Simulation summary

With r2SCAN, we obtain for Y5ZnS4 in I4/m a 11 component of the elastic stiffness tensor in Voigt notation of 179 GPa, a 12 component of the elastic stiffness tensor in Voigt notation of 44.7 GPa, a 13 component of the elastic stiffness tensor in Voigt notation of 26.1 GPa, a 33 component of the elastic stiffness tensor in Voigt notation of 208 GPa, a 44 component of the elastic stiffness tensor in Voigt notation of 38.0 GPa and a 66 component of the elastic stiffness tensor in Voigt notation of 53.0 GPa.

Calculations on Ca2La3Pd2 in C2/m with r2SCAN yield a 46 component of the elastic stiffness tensor in Voigt notation of -0.9 GPa.

Calculations on C9H9NO2S in P-1 with r2SCAN+rVV10 yield a 45 component of the elastic stiffness tensor in Voigt notation of -3.4 GPa, a 46 component of the elastic stiffness tensor in Voigt notation of -2.3 GPa and a 56 component of the elastic stiffness tensor in Voigt notation of -0.4 GPa.

With r2SCAN, we obtain for Zn2Ni6C in P4/mmm, no. 123 a 11 component of the elastic stiffness tensor in Voigt notation of 352 GPa, a 12 component of the elastic stiffness tensor in Voigt notation of 111 GPa, a 13 component of the elastic stiffness tensor in Voigt notation of 160 GPa, a 33 component of the elastic stiffness tensor in Voigt notation of 254 GPa, a 44 component of the elastic stiffness tensor in Voigt notation of 108 GPa and a 66 component of the elastic stiffness tensor in Voigt notation of 68.5 GPa.

Calculations on SnPdNb2 in Immm, no. 71 with r2SCAN yield a 44 component of the elastic stiffness tensor in Voigt notation of 90.6 GPa, a 55 component of the elastic stiffness tensor in Voigt notation of 99.0 GPa and a 66 component of the elastic stiffness tensor in Voigt notation of 72.4 GPa.

Calculations on Ag3NiP2O8 in C2/m, no. 12 with r2SCAN+U (remark: elastically unstable) yield a 46 component of the elastic stiffness tensor in Voigt notation of 22.4 GPa.

With r2SCAN, we obtain for Y3Cu2Ga in P-3m1 a 11 component of the elastic stiffness tensor in Voigt notation of 122 GPa, a 12 component of the elastic stiffness tensor in Voigt notation of 52.6 GPa, a 13 component of the elastic stiffness tensor in Voigt notation of 45.3 GPa, a 33 component of the elastic stiffness tensor in Voigt notation of 130 GPa, a 44 component of the elastic stiffness tensor in Voigt notation of 35.3 GPa and a 14 component of the elastic stiffness tensor in Voigt notation of -5.9 GPa.

With r2SCAN+rVV10, we obtain for ZrSc2Te4 in C2/m, no. 12 a 44 component of the elastic stiffness tensor in Voigt notation of 28.4 GPa, a 55 component of the elastic stiffness tensor in Voigt notation of 23.6 GPa, a 66 component of the elastic stiffness tensor in Voigt notation of 46.0 GPa, a 15 component of the elastic stiffness tensor in Voigt notation of -4.0 GPa, a 25 component of the elastic stiffness tensor in Voigt notation of 3.3 GPa and a 35 component of the elastic stiffness tensor in Voigt notation of 6.9 GPa.

Calculations on CuAsSe in Pnma, no. 62 with r2SCAN yield a 44 component of the elastic stiffness tensor in Voigt notation of 37.4 GPa, a 55 component of the elastic stiffness tensor in Voigt notation of 40.5 GPa and a 66 component of the elastic stiffness tensor in Voigt notation of 16.4 GPa.

With r2SCAN, we obtain for ZnBe3Se4 in P-43m a 11 component of the elastic stiffness tensor in Voigt notation of 120 GPa, a 12 component of the elastic stiffness tensor in Voigt notation of 53.4 GPa and a 44 component of the elastic stiffness tensor in Voigt notation of 59.4 GPa.

With r2SCAN, we obtain for barium orthoborate in C2/m, no. 12 a 44 component of the elastic stiffness tensor in Voigt notation of 22.4 GPa, a 55 component of the elastic stiffness tensor in Voigt notation of 39.1 GPa, a 66 component of the elastic stiffness tensor in Voigt notation of 25.2 GPa, a 15 component of the elastic stiffness tensor in Voigt notation of 24.9 GPa, a 25 component of the elastic stiffness tensor in Voigt notation of 0.2 GPa and a 35 component of the elastic stiffness tensor in Voigt notation of -2.8 GPa.

With r2SCAN+rVV10, we obtain for C8H24FeGe4N2S10 in I-4 a 16 component of the elastic stiffness tensor in Voigt notation of -0.5 GPa.